Calculated properties

We ran GGA-PBEsol on Ti3Ru2Sn3 (#189) and found that its bulk elastic modulus is 144 GPa.
We ran r²SCAN on NaLiMgCoF6 (#146) and found that its bulk elastic modulus is 80 GPa.
When Zr2Te3Se (#8) is calculated with MACE-MPA-0 (machine-learned potential), the bulk elastic modulus is 45 GPa.
We ran GGA-PBEsol on Ba2AuCuAs2 (P-6m2) and found that its bulk elastic modulus is 59 GPa.